r2SCAN+rVV10 shifted to the HSE06 gap predicts that C10H14Cl2N10O (space group P2/c, #13) has a RI at 589 nm (vibration direction 18° from a) of 1.71, a refractive index n along [010] at λ = 589 nm of 1.77 and a refractive index (589 nm, 40° from c) of 2.03.
r2SCAN+rVV10 predicts that KAlSiS4 (space group I-4, #82) has a splitting of the top two valence bands of 0.00 eV.
DFT-r2SCAN gives Sr2RuGa2 (space group C2/m) an imaginary part of the interband dielectric function at 0.5 eV of 46, an imaginary part of the interband dielectric function at 0.75 eV of 31, an imaginary part of the interband dielectric function at 1 eV of 24, an imaginary part of the interband dielectric function at 1.25 eV of 22, an imaginary part of the interband dielectric function at 1.5 eV of 18 and an imaginary part of the interband dielectric function at 2 eV of 15.
r2SCAN+U predicts that cobalt orthogermanate (Co2GeO4) (space group R-3m, #166) has a band gap pressure coefficient of 15.9 meV/GPa, a calculated dE_g/d ln V of -3.11 eV, a calculated change in the smallest direct energy gap per unit volumetric strain of -3.11 eV, a fractional change in magnetic moment per fractional change in volume of 0.04 and a K of 196 GPa. As measured, Co2GeO4 (Fd-3m) has a bulk modulus of 192 GPa.
DFT-r2SCAN gives SrAu6Ga (space group R-3m) (remark: metallic, and in good metals electrons carry most of the heat) a B/G of 6.55, a longitudinal sound velocity of 2.95 km/s, a transverse sound velocity of 1.05 km/s, a Debye-averaged speed of sound of 1.19 km/s, a Θ_D of 127 K and a minimum lattice contribution to the thermal conductivity of 0.36 W m-1 K-1.
r2SCAN+U gives Na3CeI6 (space group C2, #5) a magnitude of the Ce spin magnetic moment with spin-orbit coupling of 1.02 Bohr magnetons and a net spin magnetic moment including spin–orbit interaction of 0.99 μB per formula unit.
DFT-r2SCAN gives PrPtGa (space group Pnma, #62) a width of the hyperbolic frequency range of 0.00 eV and a mean imaginary dielectric constant ε₂ due to interband transitions at wavelengths of 800 to 2500 nm of 49.
r2SCAN+U gives TmCrO4 (space group I4122, #98) an opposite-spin valence band edge below the VBM of 2.07 eV and an energy separation between the spin-up and spin-down conduction band minima of 0.66 eV.
DFT-r2SCAN gives MgZrPt2Zn2 (space group P-3m1, #164) a size of the Zr NMR quadrupolar coupling C_Q of 17.2 MHz, a highest-frequency Zr NQR line of 5.16 MHz, a Zn-site V_zz of 8.56 ×10²¹ V/m², a quadrupole asymmetry parameter for zinc of 0.00, a size of the Zn NMR quadrupolar coupling C_Q of 25.3 MHz and a highest-frequency Zn NQR line of 7.58 MHz.
DFT-r2SCAN predicts that SrLaRhO4 (space group I4mm, #107) has a CIE L* of 55, a CIELAB a* of 4, a b* coordinate in CIELAB colour space of 6 and a C* of 7.
r2SCAN+rVV10 gives La4BiSe3 (space group I4/mmm, #139) a bare intraband plasma frequency ħω_p of 4.30 eV, a lowest principal unscreened plasma frequency of 3.91 eV, a first (lowest) plasmon energy of 1.59 eV, a transparency bandwidth above the plasmon resonance of 0.00 eV, a solar absorptance α_s (opaque) of 56 % and a visible transmittance T_vis at a film thickness of 10 nm of 63 %.
DFT-r2SCAN predicts that Mn2Ni3Ge (space group R-3m) has a largest local spin moment inside an integration sphere of 4.02 Bohr magnetons.